## CdHg<sub>2</sub>Te<sub>3</sub> (I-4m2), (100) surface plane, film thickness 9.2 Å
PET-OMAD-S (machine-learned potential) results
specific surface energy: 0.18 J m-2

## Sr2AgGa (Amm2), (010) surface, 6.8 Å film
r2SCAN meta-GGA results
specific surface energy: 0.65 J m-2

## LaVO<sub>4</sub> (lanthanum orthovanadate) (I4<sub>1</sub>/a), (001) surface plane, film thickness 14.8 Å
DFT (PBEsol) results
specific surface energy: 0.65 J m-2

## Hf<sub>2</sub>InB<sub>2</sub> (Cmmm), (110) surface plane, film thickness 6.1 Å
PET-MAD-S 1.6 (machine-learned potential) results
specific surface energy: 2.28 J m-2

## Pd<sub>5</sub>Cu<sub>4</sub> (I4/mmm), (101) surface plane, film thickness 6.7 Å
HSE06 hybrid DFT results
remark: doubtful: it includes the strain energy of another functional's geometry
specific surface energy: 1.52 J m-2

## BaPdInSn2 (I4mm), (100) surface, 9.7 Å film
HSE06 hybrid DFT results
remark: doubtful: it includes the strain energy of another functional's geometry
specific surface energy: 0.66 J m-2

## ordered Hg<sub>0.4</sub>Zn<sub>0.6</sub>Se<sub>0.6</sub>Te<sub>0.4</sub> (Cm), (010) surface plane, film thickness 8.5 Å
PET-OMAD-S (machine-learned potential) results
specific surface energy: 0.23 J m-2

## Mg<sub>2</sub>CuAs<sub>2</sub>O<sub>8</sub> (P-1), (001) surface plane, film thickness 18.6 Å
optB88-vdW results
remark: doubtful: it includes the strain energy of another functional's geometry
specific surface energy: 0.68 J m-2

## V<sub>3</sub>C (Pmmn), (100) surface plane, film thickness 4.1 Å
HISS results
remark: doubtful: it includes the strain energy of another functional's geometry
specific surface energy: 2.57 J m-2

## LiCaGaF6 (P312), (11-20) surface, 7.6 Å film
PET-MAD-S 1.6+D3(BJ) (machine-learned potential) results
specific surface energy: 0.89 J m-2

## Ni<sub>2</sub>Cu (I4<sub>1</sub>/amd), (101) surface plane, film thickness 10.3 Å
r2SCAN+rVV10 results
remark: doubtful: it includes the strain energy of another functional's geometry
specific surface energy: 2.68 J m-2

## NiZrP<sub>2</sub> (P4/nmm), (100) surface plane, film thickness 3.6 Å
r2SCAN meta-GGA results
specific surface energy: 1.49 J m-2

## CaLa<sub>2</sub>Ru (C2/m), (100) surface plane, film thickness 18.8 Å
DFT (PBEsol) results
specific surface energy: 0.48 J m-2

## ordered BaPd<sub>3</sub>Ga<sub>0.5</sub>Al<sub>0.5</sub> (R-3), (11-20) surface plane, film thickness 10.0 Å
r2SCAN meta-GGA results
remark: doubtful: it includes the strain energy of another functional's geometry
specific surface energy: 1.09 J m-2

## AcZnAsO (P4/nmm), (101) surface, 7.6 Å film
HSE06 hybrid DFT results
specific surface energy: 0.76 J m-2

## Mg3Zn2In (P4/mmm), (110) surface, 6.9 Å film
LDA (VWN) results
remark: doubtful: it includes the strain energy of another functional's geometry
specific surface energy: 0.83 J m-2

## Hf<sub>3</sub>TiIn (Cmcm), (001) surface plane, film thickness 6.5 Å
DFT (PBEsol) results
specific surface energy: 1.79 J m-2

## In<sub>3</sub>P<sub>2</sub>Sb (Cmc2<sub>1</sub>), (110) surface plane, film thickness 12.7 Å
HSE06 hybrid DFT results
specific surface energy: 0.45 J m-2

## Ca<sub>2</sub>Pd<sub>2</sub>Cu (Immm), (100) surface plane, film thickness 8.5 Å
PET-OMAD-S (machine-learned potential) results
specific surface energy: 1.05 J m-2

## Ir<sub>2</sub>Sn<sub>3</sub> (C2/c), (110) surface plane, film thickness 10.3 Å
HSE06 hybrid DFT results
remark: doubtful: it includes the strain energy of another functional's geometry
specific surface energy: 1.33 J m-2

## GaMoO4F (P4/nmm), (100) surface, 13.6 Å film
HSE06 hybrid DFT results
specific surface energy: 0.37 J m-2

## Zr<sub>6</sub>SnBi<sub>2</sub> (P-62m), (10-10) surface plane, film thickness 13.3 Å
MACE-MPA-0 (machine-learned potential) results
specific surface energy: 1.06 J m-2

## BiInS<sub>3</sub> (Pnma), (001) surface plane, film thickness 6.5 Å
r2SCAN meta-GGA results
specific surface energy: 0.14 J m-2

## CaPd2PAs (I4mm), (100) surface, 8.4 Å film
PET-OMat-S (machine-learned potential) results
specific surface energy: 0.75 J m-2

## Cs6AlSb3 (P21/m), (010) surface, 6.4 Å film
r2SCAN meta-GGA results
specific surface energy: 0.22 J m-2

## Sc<sub>4</sub>Rh<sub>2</sub>Ga (R-3m), (0001) surface plane, film thickness 21.8 Å
PET-MAD-S 1.6 (machine-learned potential) results
specific surface energy: 1.13 J m-2

## ordered Rb<sub>2</sub>S<sub>0.5</sub>Se<sub>0.5</sub> (P4/mmm), (101) surface plane, film thickness 13.5 Å
r2SCAN+D3(BJ) results
specific surface energy: 0.23 J m-2

## ordered Mg<sub>0.5</sub>Zn<sub>0.5</sub>S (Pmc2<sub>1</sub>), (010) surface plane, film thickness 13.5 Å
sX-LDA results
remark: doubtful: it includes the strain energy of another functional's geometry
specific surface energy: 0.67 J m-2

## HfPo (P6<sub>3</sub>/mmc), (11-20) surface plane, film thickness 7.4 Å
DFT (PBEsol) results
specific surface energy: 0.77 J m-2

## Sc<sub>4</sub>NiCu<sub>3</sub> (P4/mmm), (110) surface plane, film thickness 6.7 Å
PET-OMat-S (machine-learned potential) results
specific surface energy: 1.19 J m-2

## Hf<sub>4</sub>VN<sub>4</sub> (I4/m), (100) surface plane, film thickness 6.9 Å
DFT (PBEsol) results
specific surface energy: 2.18 J m-2

## HfPd<sub>2</sub>Cu (I4/mmm), (100) surface plane, film thickness 7.9 Å
SevenNet-0 (machine-learned potential) results
specific surface energy: 1.45 J m-2